DFT results

According to r²SCAN, the (131) face of La2Ni4Zn5 (Fmmm) (nonmagnetic calculation) has a specific surface energy of 1.20 J/m^2.

According to r²SCAN, Li3Mg5GeSb3 (R3m) has a V/N of 23.6 Å³/atom.

According to r²SCAN, the (311) face of Fe2TcAl (Fm-3m) has a specific surface energy of 2.51 J/m^2.

According to r²SCAN+rVV10, ZnGaAlTe4 (I-4) has an E_form of -0.50 eV/atom.

At the HSE level, K3Cu3As2 (R-3m) shows a calculated minimum vertical gap between the valence and conduction bands of 2.06 eV and a bandgap calculated with spin–orbit coupling (SOC) of 2.03 eV.

According to r²SCAN, Fe3Al (Fm-3m) (remark: not an altermagnet) has a maximum spin polarization of the current over all directions of 0.00 %, a maximum altermagnetic splitting ΔE_max of 0.00 eV and a mean altermagnetic spin-splitting energy ⟨ΔE⟩ of 0.000 eV.

According to r²SCAN, pyrochlore Lu2Mn2O7 has an energy gain of the most stable altermagnetic configuration over the lowest non-altermagnetic one of -8.6 meV per magnetic atom.

At the r²SCAN level, Ni4Pt5 (C2/m) shows an E_form of -0.09 eV/atom.

According to r²SCAN, Cs2PdBi2 (Cmcm) has a net magnetization of 0.00 Bohr magnetons per atom.

At the r²SCAN level, Hf2ZnB2 (Cmmm) shows a density of 11.35 g/cm3, a decomposition energy (negative if stable) of -8 meV atom⁻¹, a crystal binding energy relative to isolated atoms of 6.06 eV/atom and an electronic density of states at the Fermi level N(E_F) of 0.19 per eV per atom.

At the r²SCAN+rVV10 level, In3AsP2 (Cc) shows a bulk modulus K of 67 GPa.

According to PBEsol+DMFT at 600 K with a fixed double counting, ZrFeSi (Pnma) has a magnetic-ion character at the poorer band edge in DMFT, set to 0 if gapless or if a wide band determines the gap of 0.00 %.